Simulation summary

| Crystal | Space group | System | measured | Functional | Result |
|---|---|---|---|---|---|
| BaLa4FeCu4O13 | P4/m, No. 83 | - | - | r²SCAN | cell parameter a 8.590 Å; c 3.914 Å |
| In4PAs2Sb | P1, No. 1 | - | - | HSE06 | calculated widest band gap in the vicinity of the Fermi level 0.238 eV; calculated energy separation between the highest filled and lowest empty states 0.238 eV |
| YAgSn | P63mc, No. 186 | - | - | PBEsol | formation energy from the elements -0.68 eV atom⁻¹ |
| copper indium disulfide (CuInS2) | Pna21, No. 33 | (010) surface, 11.6-Å-thick slab | bulk CuInS2 (I-42d): band gap 1.56 eV | HSE06 | calculated energy band gap 1.77 eV |
| Ga2SnBi2 | I4/mmm, No. 139 | Sb-for-Bi substitution (SbBi), site fraction 1/10 | - | PBEsol | DOS near E_F (about ±0.4 eV) 0.531 states/eV per atom |
| VRh4Pt4 (110) surface | I4/mmm, No. 139 | 5.8-Å-thick slab | - | PET-OMat-S (machine-learned potential) | surface energy per unit area 2.02 J/m² |
| CuTeSe | P213, No. 198 | - | - | HSE06 | DOS near E_F (about ±0.4 eV) 0.503 states/eV per atom |
| SrAg2Zn (11-20) surface | R-3m, No. 166 | 6.8-Å-thick slab | - | r²SCAN | surface energy per unit area 0.77 J/m² |
| Pt4NiAg (110) surface | P4/mmm, No. 123 | 5.8-Å-thick slab | - | PBEsol | vacuum work function 5.41 eV |
| γ′-tetracobalt nitride | - | C-for-N substitution (CN), site fraction 1/8 | - | r²SCAN | cell parameter a 3.706 Å; mean distance between the dopant and its 6 nearest neighbours 1.850 Å; relative variation of the volume per atom 0.180 % |
| In2HfO5 | Cmcm | - | - | HSE06 | calculated lowest direct bandgap 4.200 eV |
| Ba5Bi3 | P63/mcm, No. 193 | K-for-Ba substitution (KBa) (14-fold site), site fraction 1/20 | - | HSE06 | DOS near E_F (about ±0.4 eV) 0.303 states/eV per atom |